crystal; symmetry; case; method; remark; ΔE_f [eV]
In6N3PAs2; Cm, #8; V_In^0 (site 6 of 6), 36-atom cell, from the pure elements; DFT-LDA; doubtful: it includes the strain energy of another functional's geometry; 2.68